Computed values

the third intermediate in the aqueous cleavage of the Ti-O bond of Ti(OH)3-OTi(OH)3 (a cluster model of TiO2) by HF2⁻ with NH4⁺, 3 further explicit waters, etchant at 1 mol/L, its parts already together, a path on which the metal first binds the new group; at this point: with the bond whole and a new group other than water on the metal by B3LYP-D4/C-PCM => titanium–oxygen separation along the bond to the leaving group 2.037 Å
fourth transition state in the aqueous cleavage of the Ti-O bond of TiF3-OSi(OH)3 (a cluster model of a silicate of Ti) by HF2⁻, 3 further explicit waters, etchant at 1 mol/L, a path on which the metal first binds the new group; at this point: Ti-O breaks by B3LYP-D4/C-PCM => titanium–oxygen separation along the bond to the leaving group 3.115 Å, imaginary frequency magnitude 70 1/cm
transition state in the aqueous cleavage of the Ti-O bond of TiF3-OSi(OH)3 (a cluster model of a silicate of Ti) by OH⁻, 3 further explicit waters, etchant at 1 mol/L, hydrolysis; at this point: Ti-O breaks by B3LYP-D4/C-PCM => titanium–oxygen separation along the bond to the leaving group 2.746 Å, imaginary frequency magnitude 34 1/cm
first transition state in the aqueous cleavage of the Ti-O bond of Ti(OH)3-OTi(OH)3 (a cluster model of TiO2) by NH2OH (by its O), 3 further explicit waters, etchant at 1 mol/L, a path on which the metal first binds the new group; at this point: Ti-O forms and H transfer by B3LYP-D4/C-PCM => titanium–oxygen separation along the bond to the leaving group 1.760 Å, imaginary frequency magnitude 518 1/cm, Ti-O distance (forming bond) 2.623 Å, angle between the forming bond and the leaving-group bond 79 degrees